Simulation summary

## Pnma CaTiO₃(010) deposited on Pm3̄m LaAlO₃(100), fit 3
r2SCAN+rVV10 results
W_sep: 3.04 J m-2
shortest distance across the interface: 1.81 Å
dipole potential step across the interface: -1.67 eV

## Fm3̄m NaCl(100) deposited on Pbam Ca₂SnO₄(010), fit 2
r2SCAN+rVV10 results
W_sep: 0.610 J m-2
shortest distance across the interface: 2.24 Å
dipole potential step across the interface: 0.655 eV

## Fm3̄m MgO(100) deposited on Fd3̄m MgRh₂O₄(100)
r2SCAN+rVV10 results
W_sep: 1.51 J m-2
shortest distance across the interface: 2.01 Å
dipole potential step across the interface: -0.804 eV

## Fm3̄m ScSb(100) deposited on F4̄3m ZnS(100), fit 2
r2SCAN+rVV10 results
remark: this method failed a lab check: work of separation
W_sep: 0.570 J m-2

## P4/nmm LaOBr(001) deposited on Fm3̄m NaBr(100)
r2SCAN+rVV10 results
W_sep: 0.369 J m-2
shortest distance across the interface: 2.87 Å
dipole potential step across the interface: 0.367 eV

## I4₁/amd TiO₂(112) deposited on Pa3̄ RuS₂(100)
r2SCAN+rVV10 results
W_sep: 1.67 J m-2
shortest distance across the interface: 2.12 Å
dipole potential step across the interface: 0.473 eV

## Fm-3m LiF(100) on P42/nmc HfO2(001)
r2SCAN+rVV10 results
W_sep: 0.518 J m-2
shortest distance across the interface: 1.93 Å
dipole potential step across the interface: -1.84 eV

## P6̄m2 TaN(101̄0) deposited on F4̄3m ZnSe(110)
r2SCAN+rVV10 results
remark: this method failed a lab check: work of separation
W_sep: 0.344 J m-2

## Fm-3m AgBr(100) on Pnma CaSnO3(010)
r2SCAN+rVV10 results
W_sep: 1.12 J m-2
shortest distance across the interface: 2.32 Å
dipole potential step across the interface: -0.103 eV

## P4/mmm TiAlN₂(001) [rock salt (100)] deposited on R3̄c GaF₃(112̄0)
r2SCAN+rVV10 results
remark: this method failed a lab check: work of separation
W_sep: 2.34 J m-2

## R32 Ni₃Se₂(101̄1) deposited on R3̄m CuAlO₂(011̄2)
r2SCAN+rVV10 results
remark: this method failed a lab check: work of separation
W_sep: 0.637 J m-2

## Fm3̄m VH₂(111) deposited on P6₃mc AlN(101̄0)
r2SCAN+rVV10 results
remark: this method failed a lab check: work of separation
W_sep: 2.25 J m-2